First-principles data

- zinc oxide, substitutional Li impurity at the Zn site paired with the H interstitial (Li_Zn–H_i), defect charge 0, point group C3v: RPBE at r2SCAN's lattice bond length H-O (at the defect) 0.971 Å, distance H···O (to the nearest acceptor that the defect's H faces) 2.508 Å, mean distance from Li to 3 O neighbours (for the defect's Li) 1.847 Å
- amorphous indium-gallium oxide (1:1 In:Ga), In atom (bonded to 7 O; to 6 O without the defect; 3.94 Å from the defect) at an O vacancy (charge 0; the missing O was bonded to 3 In and 1 Ga; nearest metals Ga at 1.7 Å, In at 2.0 Å, In at 2.5 Å, In at 2.7 Å and In at 3.2 Å): LAK on r2SCAN geometries (remark: such values missed their lab check, which had only other elements; a learned potential made the glass; it may ionize in a larger cell) quadrupole coupling C_Q of ¹¹⁵In -206 MHz
- process e⁻ + YO(OH) → YO + OH⁻ (dissociative attachment, gas phase): ωB97M-V//ωB97X-D3(BJ) (remark: not checked against measurements) thermochemical threshold energy at 0 K 2.96 eV
- reaction Co(iPr-dad)2* → Co(CH3CH(CH3)NCHCHNC(CH3)CH3)(iPr-dad)* + H* on Al/Co-terminated CoAl(110), iPr-dad: 1,4-diisopropyl-1,4-diazabutadiene: optB88-vdW//rev-vdW-DF2 (remark: the same calculation in rev-vdW-DF2 missed its lab check; the program warned about an electronic state) activation barrier from the adsorbed reactant 0.22 eV, energy of the transition state relative to the gas-phase reactant -1.85 eV
- the L10 TiAl(101) / 4 atomic planes of hcp Ru(0001) / L10 TiAl(101) junction, listed from the bottom up, matched at 2:4:2 surface cells, strained by up to 2.7%, close-packed rows parallel, the two leads aligned: r2SCAN (remark: an idealized interface) interlayer spacing (between the lower TiAl and the Ru) 2.11 Å, shortest Al-Ru distance (between the lower TiAl and the Ru) 2.61 Å, shortest Ti-Ru distance (between the lower TiAl and the Ru) 2.64 Å
- F-terminated rutile SnO2(110) (terminal F: 4.7 nm⁻², bridging F: 4.7 nm⁻²), surface Sn atom (bonded to 4 O and 2 F; 2.1 Å below the surface's top heavy atom; one of 6 alike): r2SCAN ΔSCF on r2SCAN+rVV10 geometries (remark: its lab check passed, but had no case like this) core-level Sn 3d5/2 binding-energy shift (relative to the substrate's own line) 0.66 eV, initial-state part of the Sn 3d5/2 shift (relative to the substrate's own line) 0.37 eV, final-state (screening) part of the Sn 3d5/2 shift (relative to the substrate's own line) 0.29 eV
- amorphous SiO2 with 4.1 OH per nm², etch step (*O)3SiF + HCl(g) → (*O)2SiClF + *OH (HCl breaking the Si-O back bond), at a site where one Si atom starts bonded to F at 1.58, O at 1.60, O at 1.61, O at 1.63 Å, 1.45 nm² cell: rev-vdW-DF2//r2SCAN+rVV10 (remark: not checked against measurements; one patch of a glass that a learned potential made; one site of one small amorphous model; the reference surface relaxed to a lower form; the surface is metastable, as it has a lower form) adsorption energy before reaction (negative if bound) -0.29 eV, reaction energy (from the separated reactants to the product) -0.68 eV
- [Ga(C2H8N2)(H2O)4]³⁺(aq), octahedral, singlet, ligand bound by 2 amine N; ligand, in any protonation state: ethylenediamine: B3LYP-D4/C-PCM with no outer waters O-H bond length of the most positive H 0.974 Å, zero-point energy 572.6 kJ/mol, coordination number of Ga 6
- MeOH adsorbed on W(110), with half a layer of O in threefold hollows (2×1), intact molecule, surface coverage 0.88 nm^-2: vdW-DF2 (remark: not checked against measurements) adsorption energy (negative if bound) -0.69 eV
- stack of monoclinic HfO2(010) between W(110) electrodes with 5.6 more O per nm²: LAK (remark: one small model of the interface) number of Bader electrons gained by the electrode per interface area -7.48 per nm²
- gaseous TiI2, name: titanium diiodide: PBE0-D3(BJ)//ωB97X-D3(BJ) (remark: the singlet is spin-contaminated, so the true gap is probably about twice this) electronic energy of the singlet relative to the triplet 0.42 eV
- amorphous Al2O3 surface at a coverage of 7.2 F atoms per nm², surface F atom (bonded to Al, and to Al of the adsorbate; 0.4 Å above the adsorbate-free surface's top heavy atom) beside intact adsorbed AlCl3, adsorbed at an areal density of 0.90/nm²: HSE06 ΔSCF on r2SCAN+rVV10 geometries (remark: its lab check passed, but had no case like this; one small patch, and a learned potential made the glass; the surface is metastable, as it has a lower form; a bond of the surface opens) core-level F 1s binding energy (from the vacuum level of the adsorbate-free surface, calibrated to one measured line) 693.78 eV